DFT results

Within r²SCAN + a Boltzmann size-effect model, AlMgSi (Pnma) (monocrystalline with (011) top facet, current flow along [100], zero surface specularity) (remark: not checked against measurements; its bulk resistivity comes from a calculation that missed its lab check) is found to have a ρ<sub>film</sub> (5 nm, 295 K) of 81.8 uOhm cm, a ρ<sub>film</sub> (10 nm, 295 K) of 59.9 uOhm cm and a ρ<sub>film</sub> (20 nm, 295 K) of 47.9 uOhm cm. Within r²SCAN + SOC + a Boltzmann size-effect model, C14 Be<sub>2</sub>Re (monocrystalline, zero surface specularity, mean over crystallographic orientations) (remark: not checked against measurements; its bulk resistivity comes from a calculation that missed its lab check) is found to have a ρ<sub>film</sub> (5 nm, 295 K) of 27.3 uOhm cm, a ρ<sub>film</sub> (10 nm, 295 K) of 22.1 uOhm cm, a ρ<sub>film</sub> (20 nm, 295 K) of 19.5 uOhm cm and a ρ<sub>film</sub> (50 nm, 295 K) of 18.0 uOhm cm. Within r²SCAN + a Boltzmann size-effect model, LaPd<sub>2</sub>Si<sub>2</sub> (I4/mmm) (monocrystalline with (100) top facet, current flow along [010], zero surface specularity) (remark: not checked against measurements; its bulk resistivity comes from a calculation that missed its lab check) is found to have a ρ<sub>film</sub> (5 nm, 295 K) of 40.1 uOhm cm, a ρ<sub>film</sub> (10 nm, 295 K) of 32.4 uOhm cm and a ρ<sub>film</sub> (20 nm, 295 K) of 28.5 uOhm cm. Within r²SCAN + a Boltzmann size-effect model, Ag<sub>2</sub>CdMg (Fm-3m) (monocrystalline with (110) top facet, current flow along [1-10], zero surface specularity) (remark: not checked against measurements; its bulk resistivity comes from a calculation that missed its lab check) is found to have a ρ<sub>film</sub> (5 nm, 295 K) of 10.8 uOhm cm, a ρ<sub>film</sub> (10 nm, 295 K) of 8.01 uOhm cm and a ρ<sub>film</sub> (20 nm, 295 K) of 6.30 uOhm cm.